Calculated properties

Formula & Symmetry & Theory & Result \\
\hline
tetragonal CuRh5Sc2Si2 & P4/mbm & r2SCAN & 3p orbital population per Si atom (occupied states) 2.8; DOS-weighted average of E − EF over occupied Si 3p states -4.52 eV \\
RbKWS4 & P21/m & r²SCAN+rVV10 & 4p orbital population per Rb atom (occupied states) 6.0; mean energy of the filled rubidium 4p states measured from the valence band edge -9.95 eV; 3p orbital population per K atom (occupied states) 6.0; mean energy of the filled potassium 3p states measured from the valence band edge -12.78 eV; 5d orbital population per W atom (occupied states) 4.6; 3p orbital population per S atom (occupied states) 4.7 \\
SnTa(PO4)3 & R3c & r2SCAN & 5s orbital population per Sn atom (occupied states) 0.5; mean energy of the filled tin 5s states measured from the valence band edge -8.70 eV; 5p orbital population per Sn atom (occupied states) 0.9; mean energy of the filled tin 5p states measured from the valence band edge -5.84 eV; 5d orbital population per Ta atom (occupied states) 2.3; mean energy of the filled tantalum 5d states measured from the valence band edge -4.63 eV \\
monoclinic Cs3Hg2PaSe6 & C2/m & r²SCAN+rVV10 & 5p orbital population per Cs atom (occupied states) 6.0; mean energy of the filled cesium 5p states measured from the valence band edge -8.29 eV; 5d orbital population per Hg atom (occupied states) 9.9; mean energy of the filled mercury 5d states measured from the valence band edge -6.21 eV; 6d orbital population per Pa atom (occupied states) 2.8; 5f orbital population per Pa atom (occupied states) 1.7 \\
trigonal AsBaOZn & P-3m1 & r2SCAN & 4p orbital population per As atom (occupied states) 4.1; DOS-weighted average of E − EF over occupied As 4p states -2.95 eV; 2p orbital population per O atom (occupied states) 5.2; DOS-weighted average of E − EF over occupied O 2p states -3.07 eV \\
triclinic Fr2Np3O14Te2 & P-1 & r²SCAN+U & 5p orbital population per Te atom (occupied states) 1.9; mean energy of the filled tellurium 5p states measured from the valence band edge -4.16 eV; 2p orbital population per O atom (occupied states) 4.6; mean energy of the filled oxygen 2p states measured from the valence band edge -2.45 eV \\
hexagonal Al12Ru4Y3 & P63/mmc & r2SCAN & 4d orbital population per Y atom (occupied states) 2.2; DOS-weighted average of E − EF over occupied Y 4d states -2.24 eV; 4d orbital population per Ru atom (occupied states) 7.7; DOS-weighted average of E − EF over occupied Ru 4d states -2.32 eV; 3p orbital population per Al atom (occupied states) 2.1; DOS-weighted average of E − EF over occupied Al 3p states -3.42 eV \\
monoclinic AuBr3Cs6H2 & C2/m & r²SCAN+rVV10 & 4p orbital population per Br atom (occupied states) 5.8; mean energy of the filled bromine 4p states measured from the valence band edge -2.01 eV \\